Simulation summary

An O atom (bonded to 2 In, 1 Ga and 1 Zn; 3.67 Å from the defect) at interstitial H (charge -1; as a hydroxyl; nearest metals Ga at 2.6 Å, Zn at 2.6 Å, Zn at 2.8 Å, In at 2.9 Å and In at 3.1 Å) in amorphous InGaZnO4 was studied in r2SCAN meta-GGA (remark: such values missed their lab check; a learned potential made the glass; metals trap two of the electrons, and in HSE06 such forms are almost never as stable as charge +1), where its quadrupole coupling C_Q of ¹⁷O equals 3.97 MHz and its field-gradient asymmetry η equals 0.76.